Simulation summary

formula  symmetry  theory  remark  incompressibility [GPa]  measured
tetragonal HfGeO<sub>4</sub>  I4<sub>1</sub>/amd, No. 141  PET-OMat-S (machine-learned potential)  -  201  HfGeO4 (I41/a): bulk modulus 242 GPa
rhombohedral Ca<sub>4</sub>As<sub>2</sub>HI  R-3m, No. 166  PBEsol+D3  -  35  -
tetragonal Mg<sub>2</sub>PbSiAs<sub>4</sub>  I-4, No. 82  HSE06  -  55  -
rhombohedral Rb<sub>2</sub>InBiCl<sub>6</sub>  R3, No. 146  PBEsol  -  17  -
tetragonal CaZr<sub>2</sub>Pt<sub>3</sub>  P4/mmm, No. 123  MACE-MPA-0 (machine-learned potential)  -  105  -
K4Pd2S3O3  Cm  PBEsol  -  38  -
Cs6Br5Cl  P-62m  PBEsol  -  13  -
triclinic BaSrTaNbO<sub>7</sub>  P1, No. 1  MACE-MPA-0+D3(BJ) (machine-learned potential)  doubtful: it relaxed to a cell whose proportions differ from the given one's by over 8%  57  -
Ti4NiAg  Cmmm  PBEsol  -  140  -
trigonal Sr<sub>3</sub>STe<sub>2</sub>  P-3m1, No. 164  PBEsol  -  41  -
cubic PdSi  P2<sub>1</sub>3, No. 198  PET-OMAD-S (machine-learned potential)  -  170  -
tetragonal BaMg<sub>2</sub>AgZn  I4mm, No. 107  SevenNet-l3i5 (machine-learned potential)  -  33  -